First-principles data

rhombohedral NiZn5 (space group R32, #155) / DFT-HSE06 / calculated band gap: 0.00 eV
tetragonal HfZrCuZn (space group P4mm, #99), at the lattice parameters of HfZrPdZn / DFT-HSE06 / calculated band gap: 0.00 eV
Zn2GaPN4 (space group I-4) / DFT-HSE06 / calculated band gap: 3.89 eV
monoclinic Tl2In3Cl2Br3 (space group Cm, #8) / DFT-HSE06 / calculated band gap: 2.20 eV